First-principles data

Task: estimate the DFT (r2SCAN) result for hexagonal zinc titanium nitride (P63mc).
Answer: total magnetic moment per atom 0.0 μ_B/atom

Task: estimate the DFT (PBE) result for cubic NbRh2Zn (Fm-3m).
Answer: total magnetic moment per atom 0.0 μ_B/atom

Q: What does r²SCAN+rVV10 give for orthorhombic Rb2CoO3 (Cmcm)?
A: The total magnetic moment per atom is 0.0 μ_B/atom.

Q: What does DFT (r2SCAN) give for B2O3 (Fdd2)?
A: The total magnetic moment per atom is 0.0 μ_B/atom.

Q: What does r²SCAN+D4 give for orthorhombic C2N2S (Cmcm)?
A: The total magnetic moment per atom is 0.0 μ_B/atom.

Task: estimate the DFT (PBE) result for monoclinic Na2MgGeO4 (Pc).
Answer: total magnetic moment per atom 0.0 μ_B/atom

Task: estimate the HSEsol result for monoclinic Y3AgSe5 (Cm).
Answer: total magnetic moment per atom 0.0 μ_B/atom

Task: estimate the r²SCAN+U result for triclinic Cs2NiReO6 (P-1) (remark: the magnetic order is undecided).
Answer: total magnetic moment per atom 0.1 μ_B/atom

Q: What does r²SCAN+U give for rhombohedral iron(III) bromide (R-3)?
A: The total magnetic moment per atom is 0.0 μ_B/atom.

Task: estimate the DFT (PBE) result for hexagonal LaAuIn (P-62m).
Answer: total magnetic moment per atom 0.0 μ_B/atom

Task: estimate the DFT (r2SCAN) result for rhombohedral Li3Sc2P3 (R-3m).
Answer: total magnetic moment per atom 0.0 μ_B/atom

Task: estimate the r²SCAN+rVV10 result for monoclinic AuAlSiTe4 (C2).
Answer: total magnetic moment per atom 0.0 μ_B/atom

Task: estimate the r²SCAN+rVV10 result for Rh2SiTe2 (C2/m).
Answer: total magnetic moment per atom 0.0 μ_B/atom

Q: What does DFT (PBEsol) give for orthorhombic YCoSn (Pnma) (remark: the magnetic order is undecided)?
A: The total magnetic moment per atom is 0.0 μ_B/atom.

Task: estimate the DFT (r2SCAN) result for Fe4Rh (I4/m).
Answer: total magnetic moment per atom 2.4 μ_B/atom
In experiments on Fe0.8Rh0.2 (alloy), the saturation moment per atom is 2.42 μB.

Task: estimate the r²SCAN+rVV10 result for orthorhombic Ag2PdO2 (Immm).
Answer: total magnetic moment per atom 0.0 μ_B/atom